First-principles data

Compound & Symmetry & Theory & Calculated direct gap E$_g$^dir [eV] \\
\hline
CoHPO$_3$·H$_2$O & Pca2$_1$ & r2SCAN+U+rVV10 & 3.54 \\